{"formula": "a-InGaZnO (In:Ga:Zn = 2:1:1)", "case": "O atom (bonded to 3 In and 1 Ga; 3.70 Å from the defect) at an O vacancy (charge 0; the missing O was bonded to 3 In and 1 Zn; nearest metals Zn at 1.8 Å, In at 1.9 Å, In at 2.1 Å, In at 2.2 Å and In at 3.6 Å)", "xc": "r²SCAN", "remark": "such values missed their lab check; a learned potential made the glass; includes a lasting rearrangement of the glass", "NQCC C_Q for ¹⁷O [MHz]": -1.64, "η (EFG)": 0.51}
{"formula": "initially bare Al(110), after adsorbing 13.3 N per nm²", "case": "0.90 nm² cell", "xc": "RPBE//r²SCAN+rVV10", "remark": "a rebuilt layer, which a real surface needn't reach; r2SCAN+rVV10 missed its lab check on level shifts", "E_vac − EF [eV]": 3.11, "shift in work function (ΔΦ) caused by the surface modification [eV]": -0.91}
{"formula": "2H-molybdenum ditelluride", "sg": "P6₃/mmc, no. 194", "case": "As atom occupying a Mo lattice site (As_Mo)", "xc": "HSE", "remark": "this method missed its lab check on levels", "zero-phonon line energy E_ZPL for capture of a hole by the defect with charge -1 [eV]": 0.65, "relaxation energy E_rel (hole capture, initial charge -1) [eV]": 0.10, "mean phonon energy ħω for hole capture at q = -1 [meV]": 17, "lower bound to the Huang-Rhys S factor for hole capture at a centre in charge state -1": 5.8, "classical energy barrier for hole capture by multiphonon emission at charge -1 [eV]": 0.80, "peak emission energy Eem for hole capture at charge -1 (if radiative) [eV]": 0.56}
{"formula": "gaseous FeCpCl(CO)2⁻", "case": "doublet, anion of: dicarbonylchloro(cyclopentadienyl)iron", "xc": "ωB97X-D3(BJ)", "Hirshfeld partial charge on iron [e]": 0.02, "Hirshfeld (stockholder) charge of coordinated cyclopentadienyl [e]": -0.24, "Hirshfeld partial charge on chlorine [e]": -0.56, "charge per CO ligand (Hirshfeld) [e]": -0.11, "Hirshfeld spin population on the Fe atom": 1.01, "sum of Hirshfeld atomic spin populations over the Cp ligand": 0.05}
{"formula": "monoclinic zirconia", "sg": "P2₁/c, no. 14", "case": "defect pair of a F atom occupying an O lattice site and the O vacancy (F_O–V_O), charge +1, on the O site with 4 Zr at 2.15 to 2.27 Å and the O site with 3 Zr at 2.05 to 2.16 Å, atom: Zr with 5 O at 2.05 to 2.21 Å and 1 F at 2.17 Å, 2.2 Å from the defect", "xc": "PBEsol ΔSCF on r²SCAN geometries", "remark": "such values missed their lab check, which had only other elements", "change in zirconium 3d binding energy from its perfect-crystal value [eV]": -0.34}
{"formula": "surface decomposition of Ti(CH₃)₂* to Ti(CH₂)(CH₃)* + H* on the Al termination of Al₃Ti(110)", "xc": "rev-vdW-DF2", "remark": "this method puts whole depositions too far uphill", "ΔE of reaction with adsorbates at infinite separation [eV]": 0.27}
{"formula": "gas-phase dissociative ionization e⁻ + WO(OMe) → W(OMe)⁺ + O + 2 e⁻", "xc": "r²SCAN-D4//ωB97X-D3(BJ)", "remark": "not checked against measurements", "thermochemical threshold at 0 K [eV]": 14.83}
{"formula": "2H-tungsten disulfide", "sg": "P6₃/mmc, no. 194", "case": "Hf atom occupying a W lattice site (Hf_W)", "xc": "HSE", "remark": "spin-orbit coupling matters here, and is left out; less sure for a partly filled d or f shell", "acceptor ionization energy (0/-) [eV]": 0.22, "(0/-) charge transition level below the CBM [eV]": 1.37, "(-/2-) charge transition level above the VBM [eV]": 0.77, "(-/2-) charge transition level below the CBM [eV]": 0.82}